baddeleyite-type hafnium oxide, (N(i)–N(i)) defect complex, +4 charge state, Ci symmetry | HSE06 at r2SCAN's lattice | average distance between the other nitrogen atom of the defect pair and 2 neighboring oxygen atoms 1.394 Å | average N–O bond length over 2 bonds to one of the two N atoms in the defect 1.394 Å